First-principles data

O vacancy near the amorphous La2O3/amorphous SiO2 interface (4.0 Å from interface 2 in a-La2O3, coordinated by 4 La) was studied in HSE (remark: one site in one model; this method missed its lab check), where its isotropic La-139 hyperfine coupling of the atom with the most spin (charge state +1) equals 621.3 MHz.